- CoNiCu (Imm2), (100) surface, 4.9 Å film: PBEsol mean distance to the nearest neighbour 2.365 Å, distance between the film's outermost nuclei 3.826 Å, shortest distance between two atoms 2.314 Å
- Zr2HfCN2(010) (Imm2, orthorhombic), 9.1 Å slab: PBEsol mean distance to the nearest neighbour 2.194 Å, distance between the film's outermost nuclei 6.931 Å, shortest distance between two atoms 2.086 Å
- ZnMg3S4(110) (P4/mmm, tetragonal), 7.6 Å slab: LDA mean distance to the nearest neighbour 2.473 Å, distance between the film's outermost nuclei 5.309 Å, shortest distance between two atoms 2.362 Å
- Sn5Ba, (11-20) film, approximately 8 Å thick, with Au on the outermost Sn sites: PBEsol mean distance to the nearest neighbour 2.929 Å, height between the outermost atoms 5.012 Å, distance from a replaced site to the nearest atom of the rest of the film 2.745 Å
- In3TeSeS (Cm), sheet, 2 layers: PBE+D3(BJ) mean distance to the nearest neighbour 2.644 Å, height between the outermost atoms 14.44 Å, mean spacing of the layers 8.532 Å
- PbBrI (R3m, rhombohedral), sheet, 2-layer stack: rev-vdW-DF2 mean distance to the nearest neighbour 3.123 Å, height between the outermost atoms 10.30 Å, mean spacing of the layers 6.718 Å
- δ-HfN(001), 9.1 Å slab: PBE mean distance to the nearest neighbour 2.205 Å, distance between the film's outermost nuclei 6.921 Å, shortest distance between two atoms 2.133 Å
- L12 Pt3Mn (Pm-3m), (111) surface, 11.3 Å film: PBE mean distance to the nearest neighbour 2.745 Å, distance between the film's outermost nuclei 9.102 Å, shortest distance between two atoms 2.721 Å
- K4PtPd (R-3m), (11-20) surface, 10.7 Å film: PBEsol mean distance to the nearest neighbour 3.173 Å, distance between the film's outermost nuclei 8.026 Å, shortest distance between two atoms 3.138 Å
- WNi(110) (P4/mmm, tetragonal), 5.6 Å slab: PBEsol mean distance to the nearest neighbour 2.547 Å, distance between the film's outermost nuclei 3.645 Å, shortest distance between two atoms 2.519 Å
- TiGeSi, (010) film, roughly 8 angstroms thick, using the ordered phase's crystallographic axes, outermost germanium atoms replaced by carbon: LDA mean distance to the nearest neighbour 2.333 Å, height between the outermost atoms 5.971 Å, distance from a replaced site to the nearest atom of the rest of the film 2.006 Å
- Ga3As2Sb (I-4m2), (100) surface, 10.3 Å film: PBEsol mean distance to the nearest neighbour 2.488 Å, distance between the film's outermost nuclei 9.031 Å, shortest distance between two atoms 2.433 Å